bare MgO(100) surface, surface Mg atom (bonded to 5 O, and to O of the adsorbate; 0.1 Å above the adsorbate-free surface's top heavy atom) beside intact adsorbed hexafluoroacetylacetone (enol), surface coverage 0.71 nm⁻² by r2SCAN on r2SCAN+rVV10 geometries (remark: at best metastable, as a reacted form is lower; a bond of the surface opens) => ground-state q_Bader(Mg) 1.68 e, final-state Bader charge of Mg, including the core-hole charge 2.29 e